Calculated properties

| Compound | Space group | Method | Result |
|---|---|---|---|
| C₃H₉F₆N₃O₂V₂ | P222₁ | r²SCAN+U+rVV10 | mean-field estimate of the ordering temperature 36 K; Weiss constant θ -35 K; energy width of the spin-wave spectrum 19 meV; maximum spin-wave velocity 11 km/s; lowest spin-wave speed c_min 0.29 km/s |
| Y2Mg2Fe | I4/mmm | r2SCAN | product of resistivity and electron mean free path along the least favourable axis 23.1 ×10⁻¹⁶ Ω m² |
| SrSb₂O₄ | C2/m | r²SCAN+rVV10 | conduction-band effective mass 1.50 m_e |
| ZrCrSbO₆ | P4₂nm | HSE06 | largest magnitude of the magnetisation integrated over one Cr-centred atomic sphere 2.48 Bohr magnetons |
| RhAsO₄ | Cmmm | r2SCAN | volume per atom 9.9 Å³ per atom |
| CrMn₂Fe₆ intermetallic | C2/m | r2SCAN | principal component of the electric field gradient at the chromium site 0.59 ×10²¹ V/m²; Cr quadrupolar asymmetry parameter ηQ 0.18; absolute value of the nuclear quadrupole coupling constant of chromium 2.15 MHz; highest zero-field quadrupole resonance frequency of the Cr nuclei 1.08 MHz; principal component of the electric field gradient at the manganese site 1.77 ×10²¹ V/m²; Mn quadrupolar asymmetry parameter ηQ 0.55 |
| niobium rhodium telluride (Nb₂RhTe₆) | C2/m | r²SCAN+rVV10 | number of 4d electrons per rhodium atom in filled states 8.4; centre of gravity of the occupied Rh 4d states with respect to the Fermi energy -2.61 eV; number of 4d electrons per niobium atom in filled states 4.3; centre of gravity of the occupied Nb 4d states with respect to the Fermi energy -2.15 eV; number of 5s electrons per tellurium atom in filled states 1.8; centre of gravity of the occupied Te 5s states with respect to the Fermi energy -11.25 eV |
| yttrium nickel nitride (Y₂NiN₂) | I4/mmm | r2SCAN | electronic density of states at the Fermi level N(EF) 0.13 per eV per atom |
| CsRb3Zn2H8 | P-3m1 | HSE06 | calculated min. direct gap 3.99 eV; calculated band-gap energy (incl. SOC) 3.98 eV |
| La₈YIn₂ intermetallic | Immm | r2SCAN | shear modulus G 10.7 GPa; E 29.0 GPa; Poisson ratio 0.35; mass density 6.13 g/cm^3; bulk modulus B 31.3 GPa; AU 2.6 |
| LaCoAg intermetallic | Pmma | r2SCAN | E_form -0.10 eV per atom |
| α-Sn₂P₂O₇ | - | r2SCAN | bulk modulus B 26 GPa |